DFT results

scalar-relativistic Hartree-Fock gives an isolated neutral Cr–Ni atom pair (lowest-lying state found, central collision (b = 0), energy in the centre-of-mass frame) (remark: not checked against measurements) an apsis of the collision at 3 eV of 1.942 angstrom, an apsis of the collision at 10 eV of 1.547 angstrom, an apsis of the collision at 30 eV of 1.213 angstrom, an apsis of the collision at 100 eV of 0.928 angstrom, an apsis of the collision at 300 eV of 0.709 angstrom and an apsis of the collision at 1000 eV of 0.516 angstrom.

scalar-relativistic ωB97M-V predicts that an isolated neutral C–F atom pair (lowest-lying state found, central collision (b = 0), energy in the centre-of-mass frame) (remark: not checked against measurements) has an apsis of the collision at 1000 eV of 0.2291 angstrom and an apsis of the collision at 3000 eV of 0.1255 angstrom.

scalar-relativistic ωB97M-V gives an isolated pair of neutral N and Y atoms (lowest electronic state found, head-on collision, by centre-of-mass energy) (remark: not checked against measurements) an apsis of the collision at 1 eV of 1.361 angstrom, an apsis of the collision at 3 eV of 1.311 angstrom, an apsis of the collision at 10 eV of 1.196 angstrom, an apsis of the collision at 30 eV of 1.038 angstrom, an apsis of the collision at 100 eV of 0.831 angstrom and an apsis of the collision at 300 eV of 0.626 angstrom.

scalar-relativistic MP2 predicts that an isolated neutral Al–I atom pair (lowest-lying state found, central collision (b = 0), energy in the centre-of-mass frame) (remark: not checked against measurements) has an apsis of the collision at 3000 eV of 0.3684 angstrom.

scalar-relativistic MP2 predicts that an isolated neutral Y–Os atom pair (lowest-lying state found, central collision (b = 0), energy in the centre-of-mass frame) (remark: not checked against measurements; lacks spin-orbit coupling, which matters here; far from CCSD(T), as second order isn't enough) has an apsis of the collision at 1 eV of 1.666 angstrom, an apsis of the collision at 3 eV of 1.629 angstrom and an apsis of the collision at 10 eV of 1.530 angstrom.

scalar-relativistic PBE0 gives an isolated neutral C–Na atom pair (lowest-lying state found, central collision (b = 0), energy in the centre-of-mass frame) (remark: not checked against measurements) an apsis of the collision at 1000 eV of 0.258 angstrom and an apsis of the collision at 3000 eV of 0.1402 angstrom.

scalar-relativistic r2SCAN gives an isolated neutral O–Mg atom pair (lowest-lying state found, central collision (b = 0), energy in the centre-of-mass frame) (remark: not checked against measurements) an apsis of the collision at 1 eV of 1.349 angstrom, an apsis of the collision at 3 eV of 1.286 angstrom, an apsis of the collision at 10 eV of 1.151 angstrom, an apsis of the collision at 30 eV of 0.957 angstrom, an apsis of the collision at 100 eV of 0.674 angstrom and an apsis of the collision at 300 eV of 0.4762 angstrom.

scalar-relativistic Hartree-Fock gives an isolated neutral Nb–Os atom pair (lowest-lying state found, central collision (b = 0), energy in the centre-of-mass frame) (remark: not checked against measurements; lacks spin-orbit coupling, which matters here) an apsis of the collision at 3 eV of 1.843 angstrom, an apsis of the collision at 10 eV of 1.606 angstrom, an apsis of the collision at 30 eV of 1.397 angstrom and an apsis of the collision at 100 eV of 1.163 angstrom.